compound; case; theory; work function Φ [eV]
tantalum(III) nitride (TaN); (101̄0) slab, thickness ~8 Å, W replacing the outermost Ta atoms; PBE; 4.5